Computed values

Within r2SCAN, BGe2NaO6 in C2/c is found to have a formation energy of -2.0 eV/atom.